Relaxed structures from a DFT study of these cases, among others:
- the reaction Zr(NMe2)2* + F* + HNMe2(g) → Zr(NMe2)3* + HF(g) at a top Zr atom (originally bonded to 6 F) on β-ZrF4(-111)
- the reaction Zr(NMe2)3* + F* → Zr vacancy + ZrF(NMe2)3(g) at a top Zr atom (originally bonded to 6 F) on β-ZrF4(-111)
- the reaction Zr* + 4 F* → Zr vacancy + ZrF4(g) at a top Zr atom (originally bonded to 6 F) on β-ZrF4(-111)
- the reaction Zr* + 4 F* + 3 HNMe2(g) → Zr vacancy + ZrF(NMe2)3(g) + 3 HF(g) at a top Zr atom (originally bonded to 6 F) on β-ZrF4(-111)
- the etch reaction ZrF4(s) + 3 HNMe2(g) → ZrF(NMe2)3(g) + 3 HF(g) of bulk ZrF4 (C2/c)
- the reaction Zr(NMe2)2* + F* + Ga(NMe2)3(g) → Zr(NMe2)3* + GaF(NMe2)2(g) at a top Zr atom (originally bonded to 6 F) on β-ZrF4(-111)
- the reaction Zr* + 4 F* + 3 Ga(NMe2)3(g) → Zr vacancy + ZrF(NMe2)3(g) + 3 GaF(NMe2)2(g) at a top Zr atom (originally bonded to 6 F) on β-ZrF4(-111)
- a top Zr atom (originally bonded to 6 F) carrying 2 NMe2 (the surface has 2 F fewer) on β-ZrF4(-111)

They can include metastable forms and reference structures, such as a clean host or a free molecule. Learned potentials proposed many of the starting structures, and made any amorphous part.

A slab (C6F105H18N3Zr27), relaxed in r2SCAN+rVV10 with the first 40 atoms held:
159
Lattice="12.5928 0 0 -5.6259 14.2797 0 0 0 30" pbc="T T F"
F 6.562 5.092 6
F 6.148 13.282 6.018
F -0.37 8.184 6.238
F 1.135 10.67 6.421
F 6.27 8.835 6.526
F -0.159 4.394 6.559
F 0.443 13.901 6.705
F 3.51 0.959 6.776
F 0.489 1.557 6.794
F 4.364 11.042 6.801
F -3.847 11.376 6.829
F 8.179 2.036 6.931
F 2.119 6.652 6.933
F -2.265 6.295 7.135
F 5.268 2.695 7.272
Zr 12.093 0.12 7.498
Zr 0.02 9.569 7.461
F -1.667 10.677 7.642
F 10.385 1.208 7.726
Zr 5.885 4.556 7.659
F 4.163 5.598 7.713
Zr 5.387 9.849 7.846
Zr 4.942 0.502 7.925
Zr -1.109 5.087 8.024
F 9.955 3.728 8.215
F 3.912 8.376 8.154
F -2.123 13.208 8.306
F -4.617 13.315 8.34
F 6.993 10.913 8.529
F 7.528 3.866 8.616
F 1.436 8.527 8.563
Zr -3.421 11.593 8.655
F 5.202 13.104 8.728
Zr 8.681 2.07 8.759
F 0.542 6.084 8.799
Zr 2.582 6.747 8.757
F -1.248 8.412 8.835
F 6.688 1.378 8.873
F 6.454 6.139 8.859
F 0.396 10.797 9.154
F 6.326 8.589 9.293
F -3.395 9.619 9.424
F 8.819 0.1 9.466
F -0.053 1.015 9.465
F 3.889 1.657 9.547
F -0.347 3.694 9.515
F 4.426 10.834 9.548
F 0.045 13.442 9.476
F 5.02 4.004 9.593
F 2.683 4.785 9.777
F -1.908 6.087 9.788
F 4.367 6.831 10.037
F 10.355 2.104 10.133
F 8.34 7.259 10.138
F -1.754 11.56 10.175
F 2.168 12.156 10.159
Zr -2.379 8.012 10.447
Zr 4.088 12.7 10.402
F -4.274 12.049 10.627
Zr 6.308 7.139 10.682
F 7.978 2.646 10.778
F 1.921 7.285 10.765
Zr 0.164 11.919 10.84
Zr 3.674 3.191 10.873
Zr -0.412 2.267 11.001
F 1.63 2.733 10.956
F -0.439 8.144 11.069
F 6.02 12.864 11.051
F 6.879 5.174 11.202
F 1.025 9.998 11.407
F 5.72 8.974 11.569
F 5.619 2.855 11.658
F -2.564 9.378 11.872
F -0.539 13.683 11.88
F 3.735 14.026 11.914
F 0.355 0.591 11.984
F 4.077 11.312 11.998
F -0.506 3.993 12.147
F 9.292 4.335 12.135
F 3.528 1.666 12.233
F -2.435 6.775 12.176
F 3.24 8.891 12.2
F 5.099 6.658 12.317
F 3.423 4.546 12.423
F 7.483 7.368 12.437
Zr 1.133 8.216 12.441
F -3.135 13.61 12.363
F 10.813 1.837 12.477
Zr 7.405 3.645 12.496
F -0.894 11.251 12.489
F 1.485 12.175 12.501
Zr -5.029 12.768 12.496
F 0.073 6.451 12.693
F 6.383 11.065 12.989
F -3.748 11.196 13.105
Zr 4.804 9.718 13.243
F 8.241 2.029 13.385
F 2.367 6.76 13.433
Zr -1.582 5.273 13.469
F 5.612 13.365 13.455
Zr 4.123 0.052 13.613
F 5.618 4.343 13.58
F -0.665 8.789 13.56
F 7.843 5.171 13.902
F 1.654 9.664 13.912
Zr 10.005 0.643 13.976
Zr 4.177 5.872 13.984
Zr -2.067 10.354 13.981
F 9.104 8.765 14.099
F 5.258 1.498 14.158
F 6.467 8.898 14.24
F 10.38 3.658 14.323
F 3.021 13.341 14.336
F 4.178 8.051 14.357
F -2.047 12.5 14.395
F -4.731 13.191 14.401
F 0.318 13.346 14.436
Zr 7.837 7.229 14.529
F 3.722 10.856 14.506
Zr 1.631 11.746 14.557
F 2.595 0.812 14.656
F 11.805 1.121 14.734
F 9.759 6.422 14.698
F -0.375 5.45 14.917
F -0.192 10.896 14.943
F 5.919 6.426 14.95
F 3.432 5.019 15.483
F 9.364 1.161 15.674
F -2.542 10.309 15.807
H 7.18 11.605 16.106
Zr 0.903 0.261 16.248
H 5.402 11.655 16.194
F 7.862 7.563 16.375
F 1.958 11.83 16.408
H 3.98 0.827 16.541
H 11.323 2.456 16.589
H -0.246 3.887 16.748
C 6.332 11.927 16.717
H -1.08 13.42 16.712
N 6.383 13.351 16.992
C -1.736 14.196 17.137
N 0.716 2.056 17.197
C -0.468 2.901 17.173
N -3.109 13.737 17.233
H 4.326 13.47 17.485
H 2.029 3.665 17.586
H 6.358 11.34 17.646
H -2.546 11.785 17.834
C 5.31 13.746 17.888
H 10.944 0.544 18.048
H 2.65 2.065 18.035
C 1.755 2.684 17.996
H 4.299 0.154 18.13
H -0.841 3.059 18.195
C -3.172 12.623 18.168
H -4.194 12.266 18.277
H 5.415 13.253 18.864
H 1.412 2.843 19.028
H -2.814 12.931 19.16

A slab (C6F105H18N3Zr27), relaxed in r2SCAN+rVV10 with the first 40 atoms held:
159
Lattice="12.5928 0 0 -5.6259 14.2797 0 0 0 30" pbc="T T F"
F 6.562 5.092 6
F 6.148 13.282 6.018
F -0.37 8.184 6.238
F 1.135 10.67 6.421
F 6.27 8.835 6.526
F -0.159 4.394 6.559
F 0.443 13.901 6.705
F 3.51 0.959 6.776
F 0.489 1.557 6.794
F 4.364 11.042 6.801
F -3.847 11.376 6.829
F 8.179 2.036 6.931
F 2.119 6.652 6.933
F -2.265 6.295 7.135
F 5.268 2.695 7.272
Zr 12.093 0.12 7.498
Zr 0.02 9.569 7.461
F -1.667 10.677 7.642
F 10.385 1.208 7.726
Zr 5.885 4.556 7.659
F 4.163 5.598 7.713
Zr 5.387 9.849 7.846
Zr 4.942 0.502 7.925
Zr -1.109 5.087 8.024
F 9.955 3.728 8.215
F 3.912 8.376 8.154
F -2.123 13.208 8.306
F -4.617 13.315 8.34
F 6.993 10.913 8.529
F 7.528 3.866 8.616
F 1.436 8.527 8.563
Zr -3.421 11.593 8.655
F 5.202 13.104 8.728
Zr 8.681 2.07 8.759
F 0.542 6.084 8.799
Zr 2.582 6.747 8.757
F -1.248 8.412 8.835
F 6.688 1.378 8.873
F 6.454 6.139 8.859
F 0.396 10.797 9.154
F 6.218 8.568 9.361
F -3.412 9.63 9.426
F 0.042 13.393 9.436
F 8.834 0.105 9.478
F -0.113 0.977 9.473
F 3.865 1.623 9.518
F -0.371 3.624 9.46
F 4.924 4.063 9.47
F 4.399 10.84 9.532
F 2.557 4.741 9.57
F -1.969 6.051 9.776
F 4.323 6.762 10.076
F 8.286 7.303 10.143
F -1.771 11.539 10.192
F 2.158 12.175 10.227
F 10.314 2.086 10.25
Zr -2.412 8.001 10.402
Zr 4.103 12.68 10.387
F -4.232 12.188 10.607
Zr 3.582 3.264 10.742
Zr 6.232 7.076 10.758
F 1.92 7.245 10.773
F 7.943 2.567 10.878
F 1.583 2.729 10.909
Zr 0.117 11.922 10.877
Zr -0.408 2.24 11
F -0.448 7.807 11.102
F 6 12.93 11.142
F 6.844 5.107 11.294
F 5.511 2.959 11.393
F 0.835 9.958 11.391
F 5.684 8.966 11.636
F -2.459 9.353 11.845
F -0.389 13.749 11.815
F 0.477 0.599 11.942
F 3.686 14.044 11.932
F -0.533 4.06 11.993
F 3.466 4.757 12.018
F 4.106 11.371 11.977
F -2.597 6.8 12.106
F 9.399 4.229 12.203
F 3.139 9.018 12.174
F 3.535 1.848 12.285
F 7.451 7.307 12.429
Zr 1.151 8.215 12.429
F 5.033 6.679 12.457
F 1.48 12.109 12.545
Zr -4.893 12.797 12.528
F -2.961 13.743 12.549
Zr 7.147 3.431 12.572
F -0.994 11.362 12.603
F 11.03 1.854 12.697
F -3.644 11.251 12.955
F 6.387 11.201 13.108
F 6.269 1.627 13.209
Zr -1.778 5.24 13.227
F -0.096 6.345 13.155
Zr 4.783 9.77 13.283
F 2.32 6.832 13.405
F -0.564 8.781 13.389
Zr 4.405 0.374 13.553
F 8.585 2.236 13.615
F 5.491 4.184 13.592
F 5.735 13.656 13.566
Zr 9.835 0.588 13.859
F 7.779 5.017 13.872
F 8.9 8.767 13.981
F 1.572 9.721 13.959
Zr -2.094 10.112 14.037
Zr 3.986 5.713 14.101
F 6.431 8.863 14.237
F 2.909 4.171 14.37
F 4.063 8.358 14.408
F 3.633 11.045 14.435
F -4.643 13.177 14.431
F 0.355 13.489 14.387
F 2.871 13.495 14.443
Zr 7.722 7.148 14.515
H 1.107 1.323 14.61
F -1.561 3.999 14.637
F 9.721 6.364 14.568
Zr 1.531 11.733 14.593
F 4.287 1.727 14.865
F 5.892 6.361 14.896
F -2.104 13.529 14.908
F -0.353 11.081 14.969
F -3.057 11.211 15.395
F -1.768 8.994 15.545
F 10.307 1.087 15.605
C 1.081 1.729 15.627
H 1.797 2.557 15.67
H 0.078 2.147 15.796
F 3.529 6.186 15.869
F 7.92 7.47 16.352
F 1.891 11.873 16.435
Zr -3.682 13.018 16.53
N 1.395 0.702 16.591
H 5.232 12.149 16.625
H 6.513 10.065 16.723
H 8.214 10.1 17.199
N 7.267 11.987 17.188
H 5.979 13.646 17.224
H 4.221 0.382 17.397
C 7.24 10.553 17.392
C 5.948 12.563 17.356
H -0.164 13.415 17.628
C 1.407 1.227 17.948
N -2.162 12.753 17.865
C -1.141 13.776 17.984
H 2.132 2.046 18.063
H 0.417 1.61 18.234
H -0.864 11.129 18.245
H 6.949 10.296 18.42
H 5.537 12.348 18.353
H -2.586 10.788 18.472
C -1.817 11.553 18.595
H 1.673 0.444 18.667
H -1.01 14.096 19.028
H -1.713 11.751 19.672

A slab (C6F105H18N3Zr27), relaxed in r2SCAN+rVV10 with the first 40 atoms held:
159
Lattice="12.5928 0 0 -5.6259 14.2797 0 0 0 30" pbc="T T F"
F 6.562 5.092 6
F 6.148 13.282 6.018
F -0.37 8.184 6.238
F 1.135 10.67 6.421
F 6.27 8.835 6.526
F -0.159 4.394 6.559
F 0.443 13.901 6.705
F 3.51 0.959 6.776
F 0.489 1.557 6.794
F 4.364 11.042 6.801
F -3.847 11.376 6.829
F 8.179 2.036 6.931
F 2.119 6.652 6.933
F -2.265 6.295 7.135
F 5.268 2.695 7.272
Zr 12.093 0.12 7.498
Zr 0.02 9.569 7.461
F -1.667 10.677 7.642
F 10.385 1.208 7.726
Zr 5.885 4.556 7.659
F 4.163 5.598 7.713
Zr 5.387 9.849 7.846
Zr 4.942 0.502 7.925
Zr -1.109 5.087 8.024
F 9.955 3.728 8.215
F 3.912 8.376 8.154
F -2.123 13.208 8.306
F -4.617 13.315 8.34
F 6.993 10.913 8.529
F 7.528 3.866 8.616
F 1.436 8.527 8.563
Zr -3.421 11.593 8.655
F 5.202 13.104 8.728
Zr 8.681 2.07 8.759
F 0.542 6.084 8.799
Zr 2.582 6.747 8.757
F -1.248 8.412 8.835
F 6.688 1.378 8.873
F 6.454 6.139 8.859
F 0.396 10.797 9.154
F 6.215 8.568 9.363
F -3.412 9.63 9.426
F 0.04 13.396 9.44
F 8.834 0.105 9.478
F -0.114 0.975 9.474
F 3.862 1.621 9.517
F -0.371 3.623 9.459
F 4.922 4.06 9.468
F 4.397 10.841 9.531
F 2.556 4.739 9.569
F -1.969 6.051 9.776
F 4.322 6.76 10.078
F 8.285 7.303 10.144
F 10.313 2.087 10.25
F -1.771 11.538 10.191
F 2.156 12.177 10.229
Zr -2.412 8 10.401
Zr 4.102 12.68 10.386
F -4.232 12.185 10.607
Zr 3.581 3.262 10.739
Zr 6.229 7.075 10.76
F 1.919 7.243 10.774
F 7.945 2.569 10.877
F 1.582 2.727 10.907
Zr 0.115 11.923 10.878
Zr -0.409 2.239 10.999
F -0.448 7.813 11.102
F 5.999 12.928 11.143
F 6.837 5.106 11.296
F 5.507 2.957 11.392
F 0.838 9.96 11.393
F 5.685 8.964 11.641
F -2.464 9.35 11.847
F -0.4 13.747 11.82
F 0.474 0.601 11.944
F 3.684 14.045 11.932
F -0.532 4.061 11.991
F 3.465 4.758 12.013
F 4.104 11.37 11.974
F -2.591 6.801 12.106
F 9.399 4.233 12.211
F 3.142 9.015 12.173
F 3.53 1.848 12.287
F 7.452 7.301 12.43
Zr 1.153 8.216 12.428
F 5.027 6.681 12.463
F 1.475 12.117 12.547
Zr -4.893 12.796 12.531
Zr 7.147 3.427 12.572
F -0.997 11.356 12.602
F -2.967 13.738 12.55
F 11.026 1.856 12.697
F -3.649 11.245 12.958
F 6.383 11.2 13.113
F 6.284 1.617 13.193
Zr -1.772 5.242 13.227
F -0.088 6.347 13.152
Zr 4.779 9.774 13.285
F 2.33 6.836 13.406
F -0.564 8.777 13.391
Zr 4.402 0.381 13.558
F 8.589 2.244 13.623
F 5.484 4.172 13.592
F 5.727 13.654 13.563
Zr 9.831 0.589 13.858
F 7.766 5.013 13.875
F 8.894 8.762 13.988
F 1.571 9.724 13.956
Zr -2.096 10.104 14.032
Zr 3.979 5.689 14.093
F 6.428 8.855 14.236
F 2.889 4.154 14.353
F 4.049 8.396 14.434
F 3.624 11.065 14.426
F -4.652 13.171 14.432
F 0.336 13.483 14.393
F 2.856 13.511 14.45
Zr 7.711 7.141 14.516
F -1.542 4.007 14.64
F 9.713 6.357 14.562
Zr 1.527 11.735 14.593
H 1.382 1.453 14.656
F 4.33 1.75 14.856
F 5.878 6.357 14.894
F -2.136 13.58 14.926
F -0.355 11.073 14.965
F -3.038 11.223 15.392
F -1.775 8.993 15.546
F 10.333 1.092 15.597
C 1.182 1.768 15.687
H 0.151 2.151 15.728
H 1.857 2.602 15.906
F 3.515 6.17 15.857
F 7.917 7.449 16.356
F 1.88 11.881 16.437
H 5.247 12.019 16.488
Zr -3.7 12.99 16.542
N 1.374 0.664 16.589
H 6.558 9.97 16.752
H 5.939 13.56 17.033
N 7.253 11.924 17.16
C 5.919 12.486 17.228
H 8.232 10.063 17.305
C 7.241 10.503 17.432
H 4.036 0.474 17.736
N -2.147 12.729 17.846
H -0.23 13.617 17.785
C 1.125 1.004 17.978
H -2.327 10.642 18.046
H -0.663 11.235 17.999
H 0.088 1.331 18.137
H 5.458 12.325 18.213
C -1.242 13.813 18.171
H 1.796 1.795 18.34
C -1.677 11.461 18.361
H 6.907 10.286 18.456
H 1.284 0.127 18.626
H -1.152 13.956 19.258
H -1.643 11.456 19.46

A slab (C6F105H18N3Zr27), relaxed in r2SCAN+rVV10 with the first 40 atoms held:
159
Lattice="12.5928 0 0 -5.6259 14.2797 0 0 0 30" pbc="T T F"
F 6.562 5.092 6
F 6.148 13.282 6.018
F -0.37 8.184 6.238
F 1.135 10.67 6.421
F 6.27 8.835 6.526
F -0.159 4.394 6.559
F 0.443 13.901 6.705
F 3.51 0.959 6.776
F 0.489 1.557 6.794
F 4.364 11.042 6.801
F -3.847 11.376 6.829
F 8.179 2.036 6.931
F 2.119 6.652 6.933
F -2.265 6.295 7.135
F 5.268 2.695 7.272
Zr 12.093 0.12 7.498
Zr 0.02 9.569 7.461
F -1.667 10.677 7.642
F 10.385 1.208 7.726
Zr 5.885 4.556 7.659
F 4.163 5.598 7.713
Zr 5.387 9.849 7.846
Zr 4.942 0.502 7.925
Zr -1.109 5.087 8.024
F 9.955 3.728 8.215
F 3.912 8.376 8.154
F -2.123 13.208 8.306
F -4.617 13.315 8.34
F 6.993 10.913 8.529
F 7.528 3.866 8.616
F 1.436 8.527 8.563
Zr -3.421 11.593 8.655
F 5.202 13.104 8.728
Zr 8.681 2.07 8.759
F 0.542 6.084 8.799
Zr 2.582 6.747 8.757
F -1.248 8.412 8.835
F 6.688 1.378 8.873
F 6.454 6.139 8.859
F 0.396 10.797 9.154
F 6.219 8.567 9.358
F -3.412 9.632 9.425
F 0.044 13.388 9.43
F 8.834 0.105 9.477
F -0.112 0.975 9.476
F 3.867 1.624 9.52
F -0.372 3.624 9.461
F 4.921 4.065 9.47
F 4.402 10.841 9.533
F 2.556 4.744 9.576
F -1.969 6.051 9.777
F 4.323 6.762 10.074
F 8.287 7.304 10.144
F -1.77 11.542 10.194
F 2.161 12.173 10.222
F 10.315 2.084 10.251
Zr -2.41 8.002 10.405
Zr 4.103 12.681 10.386
F -4.233 12.192 10.607
Zr 3.581 3.266 10.744
Zr 6.232 7.076 10.756
F 1.921 7.245 10.774
F 7.943 2.567 10.874
F 1.584 2.724 10.904
Zr 0.12 11.917 10.875
Zr -0.408 2.24 11.001
F -0.448 7.802 11.104
F 5.998 12.944 11.149
F 6.852 5.109 11.29
F 5.512 2.964 11.391
F 0.832 9.954 11.389
F 5.685 8.967 11.631
F -2.455 9.359 11.84
F -0.365 13.753 11.804
F 3.679 14.045 11.931
F 0.481 0.604 11.95
F -0.528 4.059 11.996
F 3.452 4.744 12.037
F 4.113 11.372 11.976
F -2.599 6.802 12.111
F 9.405 4.228 12.199
F 3.139 9.02 12.174
F 3.541 1.847 12.284
F 7.449 7.311 12.429
Zr 1.149 8.214 12.431
F 5.033 6.67 12.45
F 1.49 12.098 12.54
Zr -4.887 12.802 12.525
F -2.943 13.743 12.534
Zr 7.145 3.437 12.568
F -0.989 11.372 12.608
F 11.026 1.853 12.697
F -3.642 11.259 12.958
F 6.391 11.212 13.108
F 6.252 1.63 13.215
Zr -1.778 5.239 13.229
F -0.098 6.347 13.159
Zr 4.789 9.769 13.279
F 2.319 6.827 13.408
F -0.562 8.789 13.387
Zr 4.415 0.362 13.537
F 8.573 2.237 13.597
F 5.498 4.189 13.592
F 5.733 13.665 13.587
Zr 9.824 0.591 13.855
F 7.788 5.023 13.866
F 8.91 8.769 13.975
F 1.576 9.717 13.962
Zr 3.99 5.722 14.112
Zr -2.093 10.125 14.053
F 6.439 8.87 14.229
F 2.94 4.169 14.416
F 4.075 8.346 14.395
F 3.642 11.036 14.433
F -4.614 13.216 14.418
F 0.38 13.494 14.377
F 2.882 13.479 14.437
Zr 7.732 7.154 14.512
F -1.552 3.996 14.636
F 9.726 6.364 14.576
Zr 1.54 11.728 14.589
F 4.254 1.684 14.875
F 5.901 6.364 14.893
F -2.053 13.454 14.881
H 0.296 1.026 14.998
F -0.344 11.086 14.979
H 1.441 2.375 15.191
F -3.067 11.203 15.407
F -1.758 8.992 15.547
F 10.216 1.129 15.608
C 0.812 1.65 15.729
F 3.539 6.215 15.876
H 0.048 2.224 16.271
F 7.914 7.503 16.346
F 1.921 11.858 16.428
H 5.269 12.428 16.423
H 6.482 10.289 16.533
Zr -3.631 13.109 16.521
N 1.603 0.84 16.638
H 2.904 2.442 17.116
N 7.249 12.173 17.129
H 6.036 13.885 17.102
H -0.949 14.189 17.094
H 8.123 10.251 17.194
C 5.949 12.803 17.209
C 7.149 10.736 17.289
C 2.253 1.708 17.61
H -0.139 12.733 17.711
C -0.958 13.441 17.894
N -2.243 12.769 17.966
H 1.503 2.266 18.188
H 5.459 12.596 18.171
H 2.848 1.127 18.314
H 6.738 10.471 18.273
H -0.733 13.969 18.831
H -1.508 10.998 18.86
C -2.267 11.776 19.021
H -3.245 11.296 19.072
H -2.067 12.234 19.999

A slab (C6F105H18N3Zr27), relaxed in r2SCAN+rVV10 with the first 40 atoms held:
159
Lattice="12.5928 0 0 -5.6259 14.2797 0 0 0 30" pbc="T T F"
F 6.562 5.092 6
F 6.148 13.282 6.018
F -0.37 8.184 6.238
F 1.135 10.67 6.421
F 6.27 8.835 6.526
F -0.159 4.394 6.559
F 0.443 13.901 6.705
F 3.51 0.959 6.776
F 0.489 1.557 6.794
F 4.364 11.042 6.801
F -3.847 11.376 6.829
F 8.179 2.036 6.931
F 2.119 6.652 6.933
F -2.265 6.295 7.135
F 5.268 2.695 7.272
Zr 12.093 0.12 7.498
Zr 0.02 9.569 7.461
F -1.667 10.677 7.642
F 10.385 1.208 7.726
Zr 5.885 4.556 7.659
F 4.163 5.598 7.713
Zr 5.387 9.849 7.846
Zr 4.942 0.502 7.925
Zr -1.109 5.087 8.024
F 9.955 3.728 8.215
F 3.912 8.376 8.154
F -2.123 13.208 8.306
F -4.617 13.315 8.34
F 6.993 10.913 8.529
F 7.528 3.866 8.616
F 1.436 8.527 8.563
Zr -3.421 11.593 8.655
F 5.202 13.104 8.728
Zr 8.681 2.07 8.759
F 0.542 6.084 8.799
Zr 2.582 6.747 8.757
F -1.248 8.412 8.835
F 6.688 1.378 8.873
F 6.454 6.139 8.859
F 0.396 10.797 9.154
F 6.294 8.597 9.321
F 8.753 0.04 9.379
F -0.304 3.636 9.418
F -3.416 9.617 9.41
F -0.082 1.026 9.5
F 3.902 1.635 9.472
F 4.37 10.824 9.511
F 0.012 13.454 9.53
F 4.998 4.004 9.566
F 2.626 4.789 9.648
F -1.951 6.1 9.694
F 8.308 7.231 10.026
F 4.341 6.825 10.097
F 10.312 1.887 10.166
F -1.783 11.548 10.194
F 2.114 12.13 10.191
Zr 4.041 12.672 10.323
Zr -2.436 7.972 10.394
F -4.331 12.102 10.609
Zr 6.278 7.13 10.697
F 1.612 2.679 10.791
F 8.095 2.811 10.839
Zr 3.601 3.17 10.796
F 1.874 7.246 10.793
Zr 0.116 11.921 10.87
Zr -0.471 2.37 11.027
F -0.504 7.829 11.14
F 6.889 5.146 11.17
F 5.872 12.991 11.168
F 10.775 4.1 11.317
F 0.82 9.895 11.403
F 5.623 2.783 11.566
F 5.586 8.987 11.551
F -2.539 9.327 11.835
F 4.035 11.334 11.936
F 3.453 13.973 11.85
F 0.302 0.641 12.016
F -2.58 6.589 12.021
F -0.523 13.646 11.983
F 3.555 1.674 12.125
F 3.567 4.675 12.126
F 3.096 8.971 12.192
F 7.535 7.575 12.289
F -3.132 13.626 12.396
Zr 7.208 3.606 12.509
F 5.182 6.647 12.453
Zr 1.067 8.166 12.457
F -0.937 11.245 12.528
F 1.483 12.028 12.54
Zr -5.049 12.839 12.505
F 10.754 1.808 12.626
F 0.047 3.64 12.62
F -3.831 11.147 13.028
F -0.072 6.348 13.088
F 6.252 11.212 13.079
F 9.206 3.776 13.163
Zr -1.634 5.027 13.153
Zr 4.74 9.751 13.218
F 7.762 1.728 13.273
F 2.342 6.736 13.368
F 7.589 5.38 13.542
F -0.725 8.776 13.533
F 5.55 4.196 13.638
Zr 4.024 0.002 13.744
Zr 9.539 0.59 13.719
F 5.433 13.651 13.656
Zr -2.162 10.316 13.943
F 1.551 9.57 13.98
Zr 4.088 5.81 14.068
F 9.136 8.68 14.051
F 5.127 1.645 14.191
F 6.474 8.913 14.18
F 2.528 1.297 14.331
F 4.143 8.175 14.302
F -4.798 13.239 14.341
F 9.695 6.208 14.424
Zr 7.783 7.227 14.422
F 3.588 10.928 14.433
F -2.171 12.411 14.373
F 0.236 13.265 14.39
F 3.095 4.032 14.471
F 2.762 13.393 14.486
Zr 1.492 11.623 14.588
F -1.228 4.235 14.822
F 5.896 6.421 14.95
F -0.316 10.828 15.015
F 9.735 1.498 15.366
H 6.84 2.405 15.515
H 0.891 2.748 15.585
Zr 3.627 2.471 15.836
F 3.468 6.121 15.83
F -2.687 10.279 15.765
H 7.187 4.084 16.008
N 3.998 0.262 16.058
H -3.692 14.058 16.185
C 6.714 3.138 16.312
F 7.991 7.371 16.286
H 6.091 0.406 16.376
F 1.879 11.723 16.435
N 5.312 3.33 16.623
C 0.868 2.742 16.681
H -2.604 12.771 16.717
C -2.76 13.855 16.709
C -0.418 14.239 16.83
H -0.26 13.158 16.907
H 0.275 1.872 16.991
H 0.338 3.65 16.988
N 2.214 2.703 17.243
H 7.271 2.776 17.186
H 5.653 5.251 17.439
C 5.169 4.304 17.706
H -2.861 14.194 17.745
H 5.115 0.346 17.853
H 4.12 4.523 17.905
H 5.636 3.934 18.629
C 2.214 2.708 18.687
H 1.62 1.873 19.083
H 3.229 2.614 19.076
H 1.78 3.636 19.082
